Computed values

With DFT (r2SCAN), we obtain for Heusler YPd2Bi a theoretical Eg of 0.00 eV. With DFT (r2SCAN), we obtain for C1 Hf3 Te1 [Cmcm] a reflectance at a wavelength of 450 nm of 40 %, a reflectance at a wavelength of 550 nm of 49 %, a reflectance at a wavelength of 633 nm of 51 % and a reflectance at a wavelength of 650 nm of 52 %. Calculations on Ge2IF3 [C2221] with r2SCAN+rVV10 yield a hole mass parallel to the c-axis of 0.95 m_0, an a-axis hole effective mass of 1.1 m_0 and a hole effective mass along b of 3.5 m_0. With hybrid DFT (HSE06), we obtain for As2 Ba1 Ca1 O7 [P-1] a theoretical smallest valence-to-conduction band separation at the same k-point of 5.88 eV and a theoretical band gap in the presence of spin-orbit coupling of 5.77 eV.